Calculated properties

Q: What does r2SCAN+rVV10 give for Li2SbAsO4F4 (P-1)?
A: The formation energy is -2.2 eV/atom.

Q: What does r²SCAN give for Fe₇N₂ (C222₁, #20)?
A: The formation energy is 0.0 eV/atom.

Q: What does r²SCAN give for Cu₃Y₃P₄ (R3̄m, #166)?
A: The formation energy is -1.1 eV/atom.

Task: estimate the r2SCAN+rVV10 result for Sn₃Se₄S (C2/m, #12) (NM calculation).
Answer: formation energy -0.4 eV/atom

Task: estimate the r²SCAN result for NbHf₄Sc₃N₈ (P4/mmm, #123).
Answer: formation energy -2.0 eV/atom

Q: What does r²SCAN give for GaTi₃ (I4/mmm, #139)?
A: The formation energy is -0.3 eV/atom.

Task: estimate the r²SCAN result for In₂BiO₃F₃ (Pca2₁, #29).
Answer: formation energy -2.2 eV/atom

Q: What does r2SCAN+rVV10 give for Hf₃ScC₃ (P2/m, #10)?
A: The formation energy is -0.9 eV/atom.

Task: estimate the r²SCAN result for Os₄GdCsSi₂As₂ (P4/mmm, #123).
Answer: formation energy -0.5 eV/atom

Task: estimate the r2SCAN+rVV10 result for ReGaCs₂N₄ (I4̄, #82).
Answer: formation energy -0.5 eV/atom

Q: What does r2SCAN+rVV10 give for AcB₃O₆ (R3̄c, #167)?
A: The formation energy is -2.9 eV/atom.

Task: estimate the r²SCAN result for LaNi4Sn2 (I4/mcm).
Answer: formation energy -0.4 eV/atom

Task: estimate the r²SCAN result for L12 PbPt₃.
Answer: formation energy -0.1 eV/atom

Q: What does r2SCAN+rVV10 give for In3Se (R-3m)?
A: The formation energy is -0.3 eV/atom.

Task: estimate the r²SCAN result for IrYSi (Pnma, #62).
Answer: formation energy -1.1 eV/atom

Task: estimate the r²SCAN result for Al₁₆Mg₈O₃₁ (R3m, #160).
Answer: formation energy -3.1 eV/atom

Q: What does r2SCAN+rVV10 give for LiZnBeAlSe4 (Pc)?
A: The formation energy is -1.0 eV/atom.

Q: What does r²SCAN give for CsCl-type ZnRh?
A: The formation energy is -0.4 eV/atom.

Task: estimate the r²SCAN result for Sn₂KSb₂ (R3̄m, #166).
Answer: formation energy -0.3 eV/atom

Q: What does r²SCAN give for ScSbO₂ (R3̄m, #166)?
A: The formation energy is -2.5 eV/atom.

Q: What does r²SCAN give for Hf15Ti7RuWO48 (Cmm2)?
A: The formation energy is -3.4 eV/atom.

Task: estimate the r²SCAN result for Sn₂GaPt₃Hf₃ (Imm2, #44).
Answer: formation energy -1.0 eV/atom

Task: estimate the PBE0 result for ThB2O5 (P321).
Answer: formation energy -3.1 eV/atom

Q: What does r²SCAN give for Nb3AlSi2Sb3 (Pmmn)?
A: The formation energy is -0.4 eV/atom.

Q: What does r²SCAN give for Zr₂₄CaNa₉N₃₆ (P2/m, #10)?
A: The formation energy is -1.6 eV/atom.

Q: What does r2SCAN+rVV10 give for PdSe (P4₂/m, #84)?
A: The formation energy is -0.4 eV/atom.

Q: What does r²SCAN give for Mn₃NaO₇ (R3̄, #148)?
A: The formation energy is -1.9 eV/atom.

Task: estimate the r2SCAN+D4 result for NbVO₁₀As₂ (P4/n, #85).
Answer: formation energy -2.0 eV/atom

Q: What does r²SCAN give for Sc₁₀CsTe₁₂ (P3̄, #147)?
A: The formation energy is -1.4 eV/atom.

Q: What does r²SCAN give for CuZn2AlTe4 (I-42m)?
A: The formation energy is -0.5 eV/atom.

Task: estimate the r²SCAN result for Cr₃BO₆ (Pnma, #62).
Answer: formation energy -2.5 eV/atom

Task: estimate the HSEsol result for PdPb₃₁Se₃₂ (C2/m, #12).
Answer: formation energy -0.6 eV/atom